Computed values

Task: estimate the vdW-DF-C09 result for MgZnO₂ [No. 46] (uniaxial strain ε = +1.5% along [010]).
Answer: CBM effective mass 0.25 m_0

Task: estimate the LDA result for sodium bromide [No. 225] (lattice fixed to that of AgBr).
Answer: CBM effective mass 0.29 m_0

Q: What does PBE give for GeSi2O6 [C222] (-1.5% biaxial strain in the (001) plane)?
A: The CBM effective mass is 0.54 m_0.

Task: estimate the PBE result for 2H-copper scandium oxide [No. 194] ((0001) plane strained biaxially by -3%, remaining dimensions unchanged).
Answer: CBM effective mass 1.08 m_0